Computed values

According to DFT-r2SCAN, BeLiN (P4/nmm, No. 129) has a mass per unit volume of 2.32 g/cm^3 and a cohesion energy of 4.36 eV atom⁻¹.
At the DFT-r2SCAN level, NbSiTi (P-62m, No. 189) shows a mass per unit volume of 5.90 g/cm^3, an energy above the convex hull of competing phases of -8 meV atom⁻¹, a cohesion energy of 5.98 eV atom⁻¹ and an electronic density of states at the Fermi level N(E_F) of 0.59 per eV per atom.
According to DFT-r2SCAN, CaPt6B3 (P-6m2) has a mass per unit volume of 13.24 g/cm^3, an energy above the convex hull of competing phases of -22 meV atom⁻¹, a cohesion energy of 6.02 eV atom⁻¹ and an electronic density of states at the Fermi level N(E_F) of 0.28 per eV per atom.
At the r²SCAN+rVV10 level, F37K35 (P-1, No. 2) shows a net magnetization of 0.00 Bohr magnetons per atom.
At the DFT-r2SCAN level, B2Co3Y (P6/mmm, No. 191) (spin-unpolarized) shows a mass per unit volume of 7.45 g/cm^3, a cohesion energy of 5.50 eV atom⁻¹ and an electronic density of states at the Fermi level N(E_F) of 0.55 per eV per atom.
At the DFT-r2SCAN level, Li2MnO3 (Immm, No. 71) shows a net magnetization of 0.00 Bohr magnetons per atom.
At the constrained RPA (on PBEsol's bands without spin) level, VP2O7 (Fdd2) shows an ion-to-ion electron-transfer cost over the orbitals' spread due to hopping of 17.33, a frontier d-band interaction-to-bandwidth ratio U/W (cRPA) of 13.55 and a partially screened Coulomb interaction U of the frontier d bands (cRPA) of 4.8 eV.
At the DFT-r2SCAN level, B16Be7Zr6 (R-3m, No. 166) shows a theoretical E_g of 0.00 eV.
According to DFT-PBEsol, LaRh3B2 (P6/mmm) has a mass per unit volume of 9.73 g/cm^3 and an electronic density of states at the Fermi level N(E_F) of 0.53 per eV per atom.
According to r²SCAN+U, NiCrO(AsO4) (C2/c) has a formation enthalpy of -1.69 eV atom⁻¹.
At the DFT-r2SCAN level, Fe4GeP3Sr2 (Amm2, No. 38) shows a largest site-resolved magnetic moment of 2.48 μB, a saturation magnetization of 0.00 T, an absolute spin polarisation at the Fermi level of 0.0 % and an energy of the lowest non-ferromagnetic order relative to the ferromagnetic state of -178 meV per magnetic atom.
According to DFT-r2SCAN, Na3O3RbSn (R-3, No. 148) has a net magnetization of 0.00 Bohr magnetons per atom.